First-principles data

Calculations on CH2NH(a) → CH2N(a) + H(a) on the Mo(321) facet with RPBE//rev-vdW-DF2 (remark: not checked against measurements) yield a reaction energy relative to isolated adsorbed species, without coadsorbate interactions of -0.68 eV.
Calculations on MoF6* + SiH3* → MoF5* + SiH3F* on tetragonal MoSi2(112) (Si termination) with harmonic transition-state theory on r²SCAN+rVV10//rev-vdW-DF2 (remark: the same calculation in rev-vdW-DF2 missed its lab check on barriers; the saddle is only one stage's, and another may be higher; DFT didn't follow the whole path) yield a log10 of the forward rate constant in site⁻¹ s⁻¹ at 200 °C and unit coverages of -7.5, a log10 of the forward rate constant in site⁻¹ s⁻¹ at 300 °C and unit coverages of -4.1, a log10 of the forward rate constant in site⁻¹ s⁻¹ at 400 °C and unit coverages of -1.7 and a log₁₀(k_−1/s⁻¹), reverse step, per site with θ = 1 for each reacting adsorbate, T = 300 °C of -4.9.
Calculations on the gas-phase oxidative addition RhCl(PF3) + CH4 → RhH(CH3)Cl(PF3) with r²SCAN-D4//ωB97X-D3(BJ) (remark: the same calculation in ωB97M-V missed its lab check on activation energies) yield a ΔH‡(298 K) relative to separated reactants on the singlet surface of -24.5 kJ mol⁻¹.
Calculations on the etch step (*O)2SiF2 + HF(g) → (*O)SiF3 + *OH (HF breaking the Si-O back bond, with a neighbouring group of the surface as the proton's relay; once the site has reacted with 1 HF) on amorphous SiO2 surface with 4.1 OH nm⁻² (at a site where one Si atom starts bonded to F at 1.57, F at 1.57, O at 1.61, O at 1.61 Å, 1.45 nm² cell) with ωB97M-V//r²SCAN+rVV10 (remark: r2SCAN+rVV10 missed its lab check on barriers; a higher saddle may lie on the way; one patch of a glass that a learned potential made; one site of one small amorphous model; the surface is metastable, as it has a lower form) yield an activation energy from the adsorbed state of 1.78 eV, an energy of the TS referenced to the separated reactants of 1.05 eV and an activation energy of the reverse reaction of 1.63 eV.